Simulation summary

Formula	Case	Functional	Remark	Result
Rh(acac)(cod) adsorbed on Rh(100)	acac: acetylacetonate, cod: 1,5-cyclooctadiene	rev-vdW-DF2	some starts fell apart, so it may be short-lived	ΔZPE_ads -0.12 eV; net adsorbate charge (Bader partitioning of the electron density) -0.36 e; adsorption-induced work function change at a coverage of one adsorbate per 1.82 nm² -1.16 eV; highest harmonic vibrational frequency of the adsorbate 3058 cm-1
N2 on the (100) surface of iridium	-	rev-vdW-DF2	-	ΔZPE_ads 0.06 eV; net adsorbate charge (Bader partitioning of the electron density) -0.17 e; adsorption-induced work function change at a coverage of one adsorbate per 1.19 nm² -0.04 eV; highest harmonic vibrational frequency of the adsorbate 2150 cm-1
RuCl3 on Al/Ru-terminated RuAl(110)	-	rev-vdW-DF2	some starts fell apart, so it may be short-lived	ΔZPE_ads 0.03 eV; net adsorbate charge (Bader partitioning of the electron density) -1.66 e; adsorption-induced work function change at a coverage of one adsorbate per 1.01 nm² 0.14 eV; highest harmonic vibrational frequency of the adsorbate 278 cm-1
MoO2I2 adsorbed on Mo/Si-terminated tetragonal MoSi2(110)	-	rev-vdW-DF2	-	ΔZPE_ads -0.01 eV; net adsorbate charge (Bader partitioning of the electron density) -1.40 e; adsorption-induced work function change at a coverage of one adsorbate per 1.25 nm² 0.36 eV; highest harmonic vibrational frequency of the adsorbate 595 cm-1
Al(C2H5)2Cp adsorbed on Al/Cu-terminated η2-CuAl(001) (axes b < c < a)	-	rev-vdW-DF2	an adsorbate's ring lies on the surface, and has nearly left its metal	ΔZPE_ads -0.05 eV; net adsorbate charge (Bader partitioning of the electron density) -1.49 e; adsorption-induced work function change at a coverage of one adsorbate per 1.48 nm² -0.27 eV; highest harmonic vibrational frequency of the adsorbate 3077 cm-1
cyclo[C(CH2CH3)CH2CH2CH2CH] adsorbed on Al-terminated NiAl(100)	-	rev-vdW-DF2	-	ΔZPE_ads -0.06 eV; net adsorbate charge (Bader partitioning of the electron density) -1.46 e; adsorption-induced work function change at a coverage of one adsorbate per 1.0 nm² -0.34 eV; highest harmonic vibrational frequency of the adsorbate 3000 cm-1
adsorbed HfCp(N(CH3)2)3 on the Hf–N-terminated (100) surface of HfN	-	rev-vdW-DF2	some starts fell apart, so it may be short-lived	ΔZPE_ads 0.09 eV; net adsorbate charge (Bader partitioning of the electron density) -0.76 e; adsorption-induced work function change at a coverage of one adsorbate per 1.54 nm² -0.20 eV; highest harmonic vibrational frequency of the adsorbate 3194 cm-1
NiI2* on Al-terminated Ni2Al3(10-11)	-	rev-vdW-DF2	-	ΔZPE_ads 0.02 eV; net adsorbate charge (Bader partitioning of the electron density) -2.66 e; adsorption-induced work function change at a coverage of one adsorbate per 1.21 nm² 0.62 eV; highest harmonic vibrational frequency of the adsorbate 213 cm-1
MoOBr3* on Si-terminated Mo5Si3(110)	-	rev-vdW-DF2	-	ΔZPE_ads 0.03 eV; net adsorbate charge (Bader partitioning of the electron density) -1.63 e; adsorption-induced work function change at a coverage of one adsorbate per 1.01 nm² 0.66 eV; highest harmonic vibrational frequency of the adsorbate 698 cm-1
ZrCpCl3 adsorbed on Si-terminated ZrSi2(021) (axes c < a < b)	-	rev-vdW-DF2	-	ΔZPE_ads 0.02 eV; net adsorbate charge (Bader partitioning of the electron density) -0.36 e; adsorption-induced work function change at a coverage of one adsorbate per 0.92 nm² -0.59 eV; highest harmonic vibrational frequency of the adsorbate 3162 cm-1
adsorbed AlClI2 on the Al-terminated ZrAl3(110) slab in the D0₂₃ structure	-	rev-vdW-DF2	some starts fell apart, so it may be short-lived	ΔZPE_ads 0 eV; net adsorbate charge (Bader partitioning of the electron density) -1.24 e; adsorption-induced work function change at a coverage of one adsorbate per 1.47 nm² 0.27 eV; highest harmonic vibrational frequency of the adsorbate 302 cm-1